Computed values

Hg3MgSTe3 (Pmm2) by DFT-LDA (remark: doubtful: it includes the strain energy of another functional's geometry) => enthalpy of formation -0.39 eV per atom
NiAs-type BiPt (P63/mmc) by AM05 => enthalpy of formation -0.25 eV per atom